{"formula": "low-density a-InGaZnO4 (ρ = 5.24 g/cm³)", "case": "O atom (bonded to 2 In, 1 Ga and 1 Zn; 3.07 Å from the defect) at an O vacancy holding two H (charge +2; as one H on metal and a hydroxyl; the missing O was bonded to 2 In and 2 Zn; nearest metals In at 2.0 Å, In at 2.2 Å, Zn at 2.2 Å, Zn at 2.3 Å and Ga at 3.4 Å)", "xc": "r²SCAN", "remark": "not checked against measurements; a learned potential made the glass; without the cell's charged background, about 0.2 eV higher per unit of positive charge; with the core hole its sign may differ", "initial-state O 1s binding energy relative to the average for oxygen in the defect-free film [eV]": 0.23, "initial-state O 1s core-level shift (CLS) from the same atom's binding energy in the pristine structure [eV]": 0.14}
{"formula": "SF4/α-cristobalite SiO2(101), surface groups: 2.4 OSiMe3 nm⁻² + 2.4 OH nm⁻²", "case": "molecularly adsorbed at 0.61 per nm²", "xc": "RPBE-D3//r2SCAN+rVV10", "remark": "not checked against measurements; distant slab atoms move, so it may depend on the cell's size; one of several forms of this termination; at best metastable, as a reacted form is lower in r2SCAN+rVV10", "adsorbate binding energy Eb (more negative = stronger binding) [eV]": -0.23}
{"formula": "Si(111) with a full monolayer of H in on-top sites", "case": "band of the antisymmetric Hf-N stretch of N bonded to two C and Hf (mixed with the rock of CH3 bonded to C; skeletal bend at N bonded to two C and Hf; one mode per cell) at the reacting site after the step Si-H* + Hf(NEtMe)4 → Si-Hf(NEtMe)3* + HNEtMe, cell area 1.2 nm²", "xc": "rev-vdW-DF2", "remark": "not checked against measurements; the product may have lower forms", "IIR per cell (E ⊥ surface) [km/mol]": 0.0}
{"formula": "reactant complex of the gas-phase oxygen transfer Rh(acac) + N2O → RhO(acac) + N2", "case": "triplet; acac: acetylacetonate", "xc": "r2SCAN-D4//ωB97X-D3(BJ)", "remark": "not checked against measurements; a ground state's spin is unsure", "H(298 K) − ΣH(free reactants, 298 K) [kJ mol⁻¹]": -102.8}
{"formula": "He–Ar pair (neutral atoms, isolated)", "case": "lowest-energy state found, with respect to the isolated atoms", "xc": "scalar-relativistic ωB97M-V", "remark": "the same calculation in r2SCAN missed its lab check on noble gases' repulsion below 80 eV", "interatomic potential energy U(r) at r = 0.6 Å [eV]": 77.00, "interatomic potential energy U(r) at r = 0.7 Å [eV]": 50.03, "interatomic potential energy U(r) at r = 0.8 Å [eV]": 35.63, "interatomic potential energy U(r) at r = 0.9 Å [eV]": 26.71, "interatomic potential energy U(r) at r = 1 Å [eV]": 19.86, "interatomic potential energy U(r) at r = 1.1 Å [eV]": 14.70}
{"formula": "aqueous oxidation of the Si-H bond of Si(SiH3)(NH2)(OH)-H (a cluster model of silicon with nitrogen) by HO2⁻", "case": "reactants plus 3 explicit H2O, etchant conc. 1 M, multistep oxidative route", "xc": "r2SCAN-D4/SMD//B3LYP-D4", "remark": "this method missed its lab check", "Gibbs energy change ΔG for forming the prereaction complex from the separated reactants at 25 °C [kJ mol⁻¹]": -10.0, "relative Gibbs energy of TS1 (Si-O formation, 25 °C, separated reactants taken as zero) [kJ mol⁻¹]": 17.3, "Gibbs free energy of the intermediate (adduct) relative to the separated reactants at 25 °C [kJ mol⁻¹]": -0.9, "ΔG‡ of TS2 for H transfer with O–H formation, Si–H cleavage and O–O cleavage at 25 °C, measured from the separated reactants [kJ mol⁻¹]": 0.7, "G(product complex) − G(separated reactants) at 25 °C [kJ mol⁻¹]": -449.5}
{"formula": "rutile stannic oxide", "sg": "P42/mnm, No. 136", "case": "ruthenium replacing tin (RuSn), chemical potentials referenced to the elemental phases", "xc": "HSE06", "remark": "a hybrid suits this metal reservoir poorly; not checked against measurements", "defect formation energy E^f for a mid-gap Fermi level [eV]": 2.06, "lowest-formation-energy charge state at midgap [e]": 0.00, "charge-state +1 formation energy (EF at the VB maximum) [eV]": 0.72, "charge-state 0 formation energy (EF at the VB maximum) [eV]": 2.06}
{"formula": "third transition state in the aqueous cleavage of the Si-N bond of SiF3-NHSiH3 (a cluster model of silicon nitride) by HF with acetic acid", "case": "3 further explicit waters, etchant at 1 mol/L, its parts already together, associative path; at this point: Si-O forms", "xc": "ωB97M-V/SMD//B3LYP-D4", "WBI of the Si–N bond to the leaving group": 0.48, "IAO charge on the central Si atom [e]": 2.06, "intrinsic atomic orbital (IAO) charge of the departing nitrogen [e]": -0.95}
{"formula": "amorphous Ga2O3", "case": "O atom (neighbours Ga at 1.83 Å (which has 4 O), Ga at 1.92 Å (3 O), Ga at 2.04 Å (5 O), Ga at 2.29 Å (6 O); 2.67 Å from the defect) at an O vacancy (charge +1; the missing O was bonded to 3 Ga; nearest metals Ga at 1.9 Å, Ga at 2.4 Å, Ga at 3.0 Å, Ga at 3.2 Å and Ga at 3.7 Å)", "xc": "HSE06 on r2SCAN geometries", "remark": "not checked against measurements; a learned potential made the glass; this form is never the stable one in HSE06", "¹⁷O isotropic hfcc [MHz]": -72.8, "principal value of A(¹⁷O) with the smallest magnitude [MHz]": -59.6, "¹⁷O hyperfine coupling Ayy (intermediate-magnitude principal value) [MHz]": -59.9, "largest-magnitude ¹⁷O A-tensor principal component [MHz]": -98.8}
{"formula": "N-substituted m-phase Hf0.5Zr0.5O2 (P21/c) with an anion-site N fraction of 3.12% and a compensating O-vacancy fraction of 1.56%", "case": "zero external stress, random alloy modelled by one Hf16Zr16O61N2 SQS", "xc": "r2SCAN+rVV10", "remark": "not checked against measurements", "arithmetic mean of the Voigt and Reuss bulk moduli [GPa]": 200, "shear modulus (Voigt–Reuss–Hill average) [GPa]": 98}
{"formula": "one He atom on free-standing monolayer 1H-MoS2 with two S vacancies, one in each face and as close as they can be", "xc": "RPBE-D3(0) on r2SCAN+rVV10 geometries", "remark": "r2SCAN+rVV10 missed its lab check on the few such cases measured; bonds of the sheet break open; partly strain, at r2SCAN+rVV10's lattice constant", "ΔETS for permeation (vs. free gas) [eV]": 4.21, "Ea for membrane permeation (from the physisorbed state) [eV]": 4.24}
{"formula": "freestanding HfO2 membrane with (112) faces and 8 cation layers, derived from the tetragonal P42/nmc polymorph", "case": "planes indexed in a 3.6 Å × 3.6 Å × 5.2 Å cell, 3 O → 2 N exchanges at a coverage of 1 per 36 Å² cell on each face", "xc": "HSE06 on r2SCAN+rVV10 geometries", "remark": "not checked against measurements; the film left that phase as it relaxed, and what it became depends on the search; the k-mesh can miss a band edge", "IP (surface with the higher vacuum level) [eV]": 6.06, "E_vac − E_VBM at the surface with the lower E_vac [eV]": 6.03, "electron affinity of the surface with the higher vacuum level [eV]": 1.24, "EEA on the low-vacuum-level side of the slab [eV]": 1.21, "calculated bandgap energy (counting any surface states) [eV]": 4.82}
{"formula": "amorphous Al2O3 surface with an OH density of 7.2 nm⁻²", "case": "reaction butanal → C4H7O* + H* (as an enolate), 1.11 nm² supercell", "xc": "rev-vdW-DF2//r2SCAN+rVV10", "remark": "not checked against measurements; one patch of a glass that a learned potential made; the slab has a lower form", "ΔE, separated reactants → adsorbed products, annealed surface [eV]": -0.21}
{"formula": "diamond (carbon)", "case": "interstitial iron (Fe_i), net charge -1, 1 unpaired e⁻, 1E20 defects/cc, free-carrier scattering omitted", "xc": "r2SCAN + T-matrix and Boltzmann transport", "remark": "this method missed its lab check on dopants that give free carriers; leaves out scattering by the defect's spin or reorientation; rough, as its spin state depends on the k-points", "lattice thermal conductivity κL at 200 K [W m⁻¹ K⁻¹]": 336, "lattice thermal conductivity κL at 400 K [W m⁻¹ K⁻¹]": 257, "lattice thermal conductivity κL at 600 K [W m⁻¹ K⁻¹]": 257}
{"formula": "elementary step CHOH* → HCO* + H* on β-Mo2N(001) (Mo/N termination)", "xc": "harmonic transition-state theory on rev-vdW-DF2", "remark": "this method missed its lab check on barriers", "log10 of the reverse reaction rate per site in s⁻¹ at unit coverages and 300 °C": -2.2}
{"formula": "HZO", "sg": "P-1, No. 2", "case": "zinc replacing zirconium (ZnZr), ordered compound, μi set to the pure elements", "xc": "r2SCAN with HSE06 band edges", "remark": "not checked against measurements", "defect formation energy E^f for a mid-gap Fermi level [eV]": 7.66, "lowest-formation-energy charge state at midgap [e]": -2}
{"formula": "amorphous In-Ga-Zn oxide (In:Ga:Zn = 4:1:1)", "case": "O atom (bonded to 3 In and 1 Zn; 3.56 Å from the defect) at interstitial H (charge -1; as a hydroxyl; nearest metals In at 2.5 Å, Zn at 2.6 Å, In at 2.7 Å, In at 2.7 Å and In at 3.0 Å)", "xc": "HSE06 on r2SCAN geometries", "remark": "such values missed their lab check; a learned potential made the glass; it may ionize in a larger cell; metals trap two of the electrons, and in HSE06 such forms are almost never as stable as charge +1", "¹⁷O quadrupolar coupling constant C_Q [MHz]": -1.24}
{"formula": "wurtzite gallium(III) nitride", "case": "magnesium–vacancy defect pair (MgGa–VN), charge 0, atom: Mg with 3 N at 2.00 Å, part of the defect", "xc": "r²SCAN", "remark": "the vacancy's electrons may be shared out unevenly", "ground-state Bader charge of Mg [e]": 1.60}
{"formula": "otherwise hydrogen-covered Si0.75Ge0.25(001)-(2×1) surface, epitaxially strained to the Si lattice parameter (−1.0%)", "case": "reaction SiHCl3(g) → SiHCl2* + Cl* (dissociative adsorption) at the two atoms of one dimer (bare Si and bare Si), 2.36 nm² surface cell", "xc": "r2SCAN+rVV10", "remark": "not checked against measurements; one random arrangement of the alloy", "adsorption energy before reaction (negative if bound) [eV]": -0.34, "energy change on going from the separated reactants to the product [eV]": -2.39}
{"formula": "gas-phase dissociative electron attachment e⁻ + Sb(NMe2) → Sb + NMe2⁻", "xc": "PBE0-D3(BJ)//ωB97X-D3(BJ)", "remark": "not checked against measurements; a ground state's spin is unsure", "0 K thermochemical threshold energy [eV]": 1.46}
{"formula": "aqueous-phase [Zn(C4H2O4)(H2O)5]", "case": "octahedral, singlet, ligand bound by 1 carboxyl O; ligand, in any protonation state: maleate", "xc": "ωB97M-V/SMD//B3LYP-D4 with no outer waters", "IAO net charge q(Zn) [e]": 1.56, "intrinsic atomic orbital charge on the maleate ligand [e]": -1.66, "average H2O ligand charge (IAO) [e]": 0.02, "most positive IAO partial charge among the hydrogen atoms [e]": 0.433}
{"formula": "the CsCl-type RuAl(110) / 12.7 Cl atoms per nm² / CsCl-type RuAl(110) junction", "case": "listed from the bottom up, close-packed rows parallel", "xc": "PBEsol", "remark": "the same calculation in r2SCAN missed its lab check; an idealized interface; a small or negative work is unsure", "lowest work of separation over all cuts [J m-2]": 0.02}
{"formula": "Mo(110)-(2×1)-O (θ = 1/2, 3-fold hollow sites)", "case": "surface Mo atom (bonded to H, O and 10 Mo; 1.1 Å below the adsorbate-free surface's top heavy atom) beside reacted HCl (split into Cl (on Mo) and H (on Mo)), coverage 0.89 × 10¹⁴ cm⁻²", "xc": "r2SCAN on r2SCAN+rVV10 geometries", "remark": "other products may be lower", "ground-state Bader charge of Mo [e]": 0.53, "Bader charge of Mo with the core hole (hole charge included) [e]": 0.08}
{"formula": "clean (110)-oriented NiAl surface", "case": "reaction [C6H6N]* + MoCl5 → Cl* + [C6H6N]MoCl4 at a full inhibitor layer of aniline (bound by aniline → C6H6N* + ½ H2; 4.3 per nm²), 0.92 nm² periodic slab, gas held at 10 Pa", "xc": "transition-state theory on optB88-vdW//r2SCAN+rVV10", "remark": "not checked against measurements; a lower path may exist; from a constrained structure, not a true saddle; the adsorbed precursor is ionized, so this holds only at about one per cell; the top may be a constrained point on the way into the layer; with estimated vibrations", "Arrhenius Ea of the reaction from the adsorbed state at 400 °C [eV]": 2.04, "log10 of the first-order rate constant for reaction of the adsorbed species, in s⁻¹, at 400 °C": -2.6}